{"formula": "Mo2RuNi(100) slab", "sg": "I4/mmm", "case": "7.6 Å thick", "xc": "DFT-HSE06", "E_vac − E_F [eV]": 4.4}
{"formula": "Ge2O3", "case": "neutral Ge vacancy defect (VGe) (3-fold site) in a sheet, 30-atom supercell", "xc": "DFT-HSE06", "ionisation energy [eV]": 6.9}